Simulation summary

crystal	case	functional	remark	result
N adlayer on the mixed Co/Si-terminated CoSi(100) surface	slab area 1.17 × 10⁻¹⁴ cm² per cell	optB88-vdW//rev-vdW-DF2	not checked against measurements; the surface itself rearranges; lies above a mixture of thinner and denser layers in rev-vdW-DF2	average formation energy per adsorbed species at 6.8 per square nanometre, relative to N2 in the gas phase 0.15 eV; average formation energy per adsorbed species at 8.5 per square nanometre, relative to N2 in the gas phase 0.05 eV
CH3O on Ru(10-15)	slab area 1.35 × 10⁻¹⁴ cm² per cell	RPBE//rev-vdW-DF2	-	mean formation energy per adsorbate at 10.3 per nm², referenced to CH4(g), H2O(g) and H2(g) 1.74 eV; mean formation energy per adsorbate at 11.1 per nm², referenced to CH4(g), H2O(g) and H2(g) 1.93 eV
C5H5 adsorbed on Mo(111)	slab area 1.55 × 10⁻¹⁴ cm² per cell	RPBE//rev-vdW-DF2	not checked against measurements; at best metastable in rev-vdW-DF2; a forced packing, past saturation	mean reaction energy per adsorbate for forming the adlayer from CH4(g) and H2(g), at 5.8 nm⁻² 7.22 eV
layer of Br adatoms on the Si-terminated (10-12) surface of TaSi2	slab area 1.53 × 10⁻¹⁴ cm² per cell	optB88-vdW//rev-vdW-DF2	not checked against measurements	average formation energy per adsorbed species at 0.7 per square nanometre, relative to Br2 in the gas phase -1.90 eV; average formation energy per adsorbed species at 2.6 per square nanometre, relative to Br2 in the gas phase -1.92 eV; average formation energy per adsorbed species at 3.9 per square nanometre, relative to Br2 in the gas phase -1.88 eV; average formation energy per adsorbed species at 5.2 per square nanometre, relative to Br2 in the gas phase -1.89 eV; average formation energy per adsorbed species at 6.5 per square nanometre, relative to Br2 in the gas phase -1.81 eV
atomic I adlayer on Si-terminated tetragonal MoSi2(112)	slab area 1.24 × 10⁻¹⁴ cm² per cell	rev-vdW-DF2	not checked against measurements	average formation energy per adsorbed species at 0.8 per square nanometre, relative to I2 in the gas phase -1.60 eV; average formation energy per adsorbed species at 1.6 per square nanometre, relative to I2 in the gas phase -1.57 eV; average formation energy per adsorbed species at 3.2 per square nanometre, relative to I2 in the gas phase -1.52 eV; average formation energy per adsorbed species at 4.8 per square nanometre, relative to I2 in the gas phase -1.47 eV
Rh(211) with an adlayer of C atoms	slab area 1.07 × 10⁻¹⁴ cm² per cell	rev-vdW-DF2	-	mean reaction energy per adsorbate for forming the adlayer from CH4(g) and H2(g), at 0.9 nm⁻² 0.93 eV; mean reaction energy per adsorbate for forming the adlayer from CH4(g) and H2(g), at 3.7 nm⁻² 1.16 eV
adlayer of atomic F on Ru/Si-terminated CsCl-type RuSi(110)	slab area 0.97 × 10⁻¹⁴ cm² per cell	RPBE//rev-vdW-DF2	not checked against measurements	average formation energy per adsorbed species at 1.0 per square nanometre, relative to F2 in the gas phase -3.33 eV; average formation energy per adsorbed species at 4.1 per square nanometre, relative to F2 in the gas phase -3.23 eV; average formation energy per adsorbed species at 6.2 per square nanometre, relative to F2 in the gas phase -3.18 eV; average formation energy per adsorbed species at 8.2 per square nanometre, relative to F2 in the gas phase -3.12 eV
layer of Cl adatoms on the Si-terminated (10-12) surface of NbSi2	slab area 1.53 × 10⁻¹⁴ cm² per cell	RPBE//rev-vdW-DF2	not checked against measurements; the surface itself rearranges; at best metastable in rev-vdW-DF2; may be far too high, as forms that rebuild the surface were set aside	average formation energy per adsorbed species at 13.0 per square nanometre, relative to Cl2 in the gas phase -0.85 eV